## tetragonal (P42/nmc) ZrO2 with Ba on 3.12% of the cation sites and compensating vacancies on 1.56% of the O sites, clamped to the polar phase's (001) plane at -2% biaxial strain, in its own lowest orientation, one quasi-random Zr31BaO63 cell
r2SCAN+rVV10 results
mean Bader charge on Ba atoms: 1.53 e
mean Bader charge on Zr atoms: 2.69 e
mean Bader charge on O atoms: -1.35 e

## MoOCl<sub>4</sub>* + B* → MoOCl<sub>3</sub>* + BCl* on Mo(110)
r2SCAN+rVV10//rev-vdW-DF2 results
remark: this method puts whole depositions too far uphill
surface reaction energy ΔE, each adsorbate in its own cell: -0.24 eV

## gas-phase reaction Al(hfac)I2 → AlI2 + hfac, hfac: hexafluoroacetylacetonate
r2SCAN-D4//PBE0-D3(BJ) results
remark: not checked against measurements
ΔH<sub>r</sub>(T = 298 K): 535.3 kJ/mol

## fluorinated α-Al2O3(0001), with 15.3 bridging F per nm², recoil ejection of F from the surface, kick along the outward normal to the F atom, which has 2 F-Al bonds to the surface and is outermost, 1.37 nm² cell at 0 K, one trajectory after a recoil of 9.357 eV
r2SCAN molecular dynamics results
instantaneous restoring force experienced by F at time 63.84 fs: 0.37 eV/Å

## an extra Mg atom in hydrogenated amorphous silicon nitride (SiN:H) with 20% H, Fermi level at mid-gap
PBEsol on r2SCAN geometries results
remark: not checked against measurements; the glass is a bond-switching model; no lower charge was tried; the guest binds to a flaw of the glass in some cells
thermodynamically stable charge state: 0.00 e

## gas-phase reaction Al(iPr-amd)Cl2 → Al(CH3)Cl2 + CH3CH(CH3)NCNCH(CH3)CH3, iPr-amd: N,N'-diisopropylacetamidinate
PBE0-D3(BJ) results
remark: the same calculation in ωB97M-V missed its lab check on main-group barriers; the saddle lies below the separated products; a bond opens before this saddle, over an unknown barrier
enthalpy of activation at 298 K for a single step: 248.1 kJ/mol
S(TS) − S(reactants) at 298 K and 1 bar, single step: 6 J/(mol K)

## In at the coincidence interface of Cu(111) with β-Si3N4(0001), one solute atom per 0.50 nm², matched at 9:1 surface cells, rotated by 0°, Si3N4 strained by -0.3% and -0.3%
DFT-PBEsol results
remark: the same calculation in r2SCAN missed its lab check; an idealized interface, with no sites tried inside the Si3N4; the conductor would break within itself first; the fracture surfaces are metastable
Δ(2γ_int) per solute atom in the Rice-Wang model, solute on the Cu fracture surface (negative = embrittling): -0.94 eV

## molybdenum substituted for one silicon atom 1.4 Å beneath the silicon-terminated (011) surface of RhSi with the MnP-type structure, axes b < a < c
RPBE on rescaled rev-vdW-DF2 geometries results
remark: the same calculation in rev-vdW-DF2 missed its lab check on pure metals; a whole plane shifted sideways, so it may depend on the slab's size
Mo-for-Si substitution energy vs. solid molybdenum and silicon: 3.08 eV

## amorphous-phase In<sub>2</sub>O<sub>3</sub>, O atom (bonded to 3 In; 3.03 Å from the defect) at interstitial H (charge +1; as a hydroxyl; nearest metals In at 2.6 Å, In at 2.6 Å, In at 2.9 Å, In at 3.0 Å and In at 3.2 Å)
DFT-r2SCAN results
remark: such values missed their lab check; a learned potential made the glass
¹⁷O NMR quadrupolar coupling parameter C_Q: 3.64 MHz
electric field gradient asymmetry parameter: 0.26

## regular Si-O bond near the interface of HfO2/SiO2 on Si0.75Ge0.25(001) strained to Si, 0.5 Å into the amorphous SiO2 from interface 1, the upper (001) face of Si0.75Ge0.25 against SiO2, total charge 0, reaction: Si-O + NH3 → Si-NH2 + H-O
r2SCAN+rVV10 results
remark: one path at one site in one model; the products have a lower arrangement; not checked against measurements
backward barrier: 0.43 eV
reaction energy ΔE<sub>r</sub> (E<sub>FS</sub> − E<sub>IS</sub>): 2.68 eV

## gaseous CF2BrCF2Br⁻, doublet, anion of: 1,2-dibromotetrafluoroethane
ωB97X-D3(BJ) results
zero point energy (ZPE): 0.599 eV
harmonic frequency of the softest vibrational mode: 46 cm-1
highest vibrational frequency in the harmonic approximation: 1366 cm-1

## HfO<sub>2</sub> etching in water (cluster Hf(OH)<sub>3</sub>-OHf(OH)<sub>3</sub>, Hf-O bond broken by 2 HF), 3 further explicit waters, etchant at 1 mol/L, its parts already together, a path on which the metal first binds the new group
r2SCAN-D4/SMD//B3LYP-D4 results
remark: this method missed its lab check; the change with temperature is unreliable; the metal has fewer neighbors than in many solids, so may react far more easily than its film; the metal may hold too few waters; ωB97M-V's barriers on metals are below measured ones; forms with a further bridge, which can be much lower, were left out
lg(k/s⁻¹) per bond from Eyring theory at 80 °C and c(preassociated etchant) = 1 mol/L: 4.9